Calculated properties

zinc-blende indium phosphide, Si on the In site (Si_In), defect charge of +1 by r²SCAN → distance between Si and its 4 nearest P neighbours 2.31 angstrom, spring constant along the Si–P axis for each of the 4 nearest P atoms 5.8 eV/Å²